Computed values

* Y5AgSe8 in F-43m: r2SCAN+rVV10 and r2SCAN largest longitudinal e 0.02 C/m², largest longitudinal d 0.5 pC/N, largest shear d 0.9 pC/N, size of hydrostatic d 0.0 pC/N, largest longitudinal g 5.2 mV m/N, largest thickness coupling k2 0.0 %
* BiAs2S4 in P1: r2SCAN+rVV10 and r2SCAN largest longitudinal e 1.00 C/m², largest longitudinal d 65.5 pC/N, largest shear d 118 pC/N, size of hydrostatic d 28.6 pC/N, largest longitudinal g 291 mV m/N, largest thickness coupling k2 19.5 %
* AgScCr2O8 in I-4m2: r2SCAN meta-GGA largest longitudinal e 0.10 C/m², largest longitudinal d 4.3 pC/N, largest shear d 14.7 pC/N, size of hydrostatic d 0.0 pC/N, largest longitudinal g 25.7 mV m/N, largest thickness coupling k2 0.0 %
* chalcopyrite Ga2AsP in I-42d: r2SCAN meta-GGA largest longitudinal e 0.22 C/m², largest longitudinal d 1.7 pC/N, largest shear d 2.9 pC/N, size of hydrostatic d 0.0 pC/N, largest longitudinal g 15.0 mV m/N, largest thickness coupling k2 0.3 %
* K2FeP2O7 in P-421m: r2SCAN+U and HSE06 largest longitudinal e 0.08 C/m², largest longitudinal d 1.4 pC/N, largest shear d 4.4 pC/N, size of hydrostatic d 0.0 pC/N, largest longitudinal g 28.1 mV m/N, largest thickness coupling k2 0.2 %
* La5V2O12 in C2: PBEsol+U largest longitudinal e 1.19 C/m², largest longitudinal d 7.5 pC/N, largest shear d 18.4 pC/N, size of hydrostatic d 5.4 pC/N, largest longitudinal g 41.1 mV m/N, largest thickness coupling k2 4.2 %
* GaAlTeO6 in P42nm: r2SCAN meta-GGA largest longitudinal e 0.03 C/m², largest longitudinal d 0.1 pC/N, largest shear d 0.2 pC/N, size of hydrostatic d 0.0 pC/N, largest longitudinal g 1.0 mV m/N, largest thickness coupling k2 0.0 %
* Mg2SeS in I-42d: r2SCAN meta-GGA largest longitudinal e 0.30 C/m², largest longitudinal d 5.2 pC/N, largest shear d 9.1 pC/N, size of hydrostatic d 0.0 pC/N, largest longitudinal g 87.2 mV m/N, largest thickness coupling k2 1.7 %
* SrAg2GeSe2S2 in C2: r2SCAN meta-GGA largest longitudinal e 0.37 C/m², largest longitudinal d 13.2 pC/N, largest shear d 22.1 pC/N, size of hydrostatic d 1.0 pC/N, largest longitudinal g 83.2 mV m/N, largest thickness coupling k2 1.4 %
* Eu4OBr6 in P63mc: r2SCAN+rVV10 and HSE06 largest longitudinal e 0.17 C/m², largest longitudinal d 4.6 pC/N, largest shear d 5.3 pC/N, size of hydrostatic d 0.9 pC/N, largest longitudinal g 59.7 mV m/N, largest thickness coupling k2 0.6 %
* Ag2In2GeS6 in Cc: r2SCAN meta-GGA largest longitudinal e 0.41 C/m², largest longitudinal d 9.8 pC/N, largest shear d 14.0 pC/N, size of hydrostatic d 3.3 pC/N, largest longitudinal g 102 mV m/N, largest thickness coupling k2 3.1 %
* Sr2Cu2SeSF2 in P4mm: r2SCAN meta-GGA largest longitudinal e 0.17 C/m², largest longitudinal d 1.6 pC/N, largest shear d 3.5 pC/N, size of hydrostatic d 1.5 pC/N, largest longitudinal g 15.0 mV m/N, largest thickness coupling k2 0.2 %